DFT results

Gd4PdCd (space group F-43m) by DFT (r2SCAN) => nearest-neighbour bond length d(Gd–Pd) 2.89 angstrom, d<sub>NN</sub>(Cd–Cd) 3.13 angstrom, nearest-neighbour bond length d(Gd–Cd) 3.33 angstrom
CsSmS<sub>2</sub> (space group P6<sub>3</sub>/mmc) by r2SCAN+rVV10 => nearest-neighbour bond length d(Sm–S) 2.82 angstrom, nearest-neighbour bond length d(Cs–S) 3.47 angstrom
Sr<sub>4</sub>NCl<sub>5</sub> (space group C2/m) by r2SCAN+rVV10 => nearest-neighbour bond length d(Sr–N) 2.66 angstrom, nearest-neighbour bond length d(Sr–Cl) 2.83 angstrom
KNaYF<sub>5</sub> (space group C2/c) by DFT (r2SCAN) => nearest-neighbour bond length d(Y–F) 2.15 angstrom, nearest-neighbour bond length d(Na–F) 2.16 angstrom, nearest-neighbour bond length d(K–F) 2.69 angstrom
Cu<sub>2</sub>NiAl (space group Pmmn) by DFT (r2SCAN) => nearest-neighbour bond length d(Ni–Al) 2.49 angstrom, d<sub>NN</sub>(Cu–Cu) 2.50 angstrom
Ca<sub>2</sub>NiIrO<sub>6</sub> (space group C2/m) by r2SCAN+U => nearest-neighbour bond length d(Ir–O) 1.93 angstrom, nearest-neighbour bond length d(Ni–O) 2.03 angstrom, nearest-neighbour bond length d(Ca–O) 2.29 angstrom
Yb<sub>2</sub>CoRuO<sub>6</sub> (space group P-1) by r2SCAN+U => nearest-neighbour bond length d(Ru–O) 1.96 angstrom, nearest-neighbour bond length d(Co–O) 2.02 angstrom, nearest-neighbour bond length d(Yb–O) 2.22 angstrom
Mg<sub>6</sub>PdSn (space group P4/mmm) by DFT (r2SCAN) => d<sub>NN</sub>(Mg–Mg) 2.93 angstrom, nearest-neighbour bond length d(Mg–Pd) 2.93 angstrom, nearest-neighbour bond length d(Mg–Sn) 3.06 angstrom
Sr<sub>2</sub>LaAl<sub>9</sub> (space group R-3m) by DFT (r2SCAN) => d<sub>NN</sub>(Al–Al) 2.70 angstrom, nearest-neighbour bond length d(La–Al) 3.33 angstrom, nearest-neighbour bond length d(Sr–Al) 3.34 angstrom
CsSmMgTe3 (space group Cmcm) by r2SCAN+rVV10 => nearest-neighbour bond length d(Mg–Te) 2.76 angstrom, nearest-neighbour bond length d(Sm–Te) 3.16 angstrom, nearest-neighbour bond length d(Cs–Te) 3.82 angstrom
NdTiGe (space group P4/nmm) by DFT (r2SCAN) => nearest-neighbour bond length d(Ti–Ge) 2.73 angstrom, nearest-neighbour bond length d(Nd–Ge) 3.08 angstrom
YCuGa<sub>2</sub>Al (space group I-4m2) by DFT (r2SCAN) => d<sub>NN</sub>(Ga–Ga) 2.43 angstrom, nearest-neighbour bond length d(Cu–Ga) 2.51 angstrom, nearest-neighbour bond length d(Ga–Al) 2.51 angstrom, nearest-neighbour bond length d(Y–Ga) 3.10 angstrom
BiSnO<sub>2</sub>F (space group P2<sub>1</sub>/m) by DFT (r2SCAN) => nearest-neighbour bond length d(Sn–O) 2.18 angstrom, nearest-neighbour bond length d(Bi–O) 2.20 angstrom, nearest-neighbour bond length d(Bi–F) 2.43 angstrom
K<sub>2</sub>Ir(IO<sub>3</sub>)<sub>6</sub> (space group R-3) by DFT (r2SCAN) => nearest-neighbour bond length d(I–O) 1.80 angstrom, nearest-neighbour bond length d(Ir–O) 1.99 angstrom, nearest-neighbour bond length d(K–O) 2.76 angstrom
Ag6Au2Sb (space group Immm) by DFT (r2SCAN) => d<sub>NN</sub>(Ag–Ag) 2.83 angstrom, nearest-neighbour bond length d(Ag–Au) 2.90 angstrom, nearest-neighbour bond length d(Ag–Sb) 2.96 angstrom
Ba<sub>2</sub>YF<sub>7</sub> (space group Pnma) by DFT (r2SCAN) => nearest-neighbour bond length d(Y–F) 2.14 angstrom, nearest-neighbour bond length d(Ba–F) 2.56 angstrom
V<sub>2</sub>OF<sub>5</sub> (space group P1) by r2SCAN+U => nearest-neighbour bond length d(V–O) 1.64 angstrom, nearest-neighbour bond length d(V–F) 1.90 angstrom
ordered RbI<sub>0.5</sub>Br<sub>0.5</sub> (space group R-3m) by r2SCAN+rVV10 => nearest-neighbour bond length d(Rb–Br) 3.45 angstrom, nearest-neighbour bond length d(Rb–I) 3.62 angstrom
CrMnNi<sub>4</sub>Sn<sub>2</sub> (space group R-3m) by DFT (r2SCAN) => nearest-neighbour bond length d(Mn–Ni) 2.57 angstrom, nearest-neighbour bond length d(Ni–Sn) 2.58 angstrom, nearest-neighbour bond length d(Cr–Ni) 2.62 angstrom
CaFeAl<sub>9</sub> (space group P6<sub>3</sub>/mmc) by DFT (r2SCAN) => nearest-neighbour bond length d(Fe–Al) 2.43 angstrom, nearest-neighbour bond length d(Ca–Al) 3.26 angstrom
CsMg(NH)(NH<sub>2</sub>) (space group Pnma) by DFT (r2SCAN) => nearest-neighbour bond length d(N–H) 1.02 angstrom, nearest-neighbour bond length d(Mg–N) 2.10 angstrom, nearest-neighbour bond length d(Cs–N) 3.21 angstrom
RbTiCl<sub>5</sub> (space group Imm2) by r2SCAN+rVV10 => nearest-neighbour bond length d(Ti–Cl) 2.21 angstrom, nearest-neighbour bond length d(Rb–Cl) 3.24 angstrom
Sc<sub>3</sub>AuZn<sub>8</sub> (space group R3m) by DFT (r2SCAN) => d<sub>NN</sub>(Zn–Zn) 2.55 angstrom, nearest-neighbour bond length d(Sc–Zn) 2.95 angstrom, nearest-neighbour bond length d(Au–Zn) 3.01 angstrom
NbVPd6 (space group P4/mmm) by DFT (r2SCAN) => nearest-neighbour bond length d(Nb–Pd) 2.75 angstrom, d<sub>NN</sub>(Pd–Pd) 2.76 angstrom, nearest-neighbour bond length d(V–Pd) 2.78 angstrom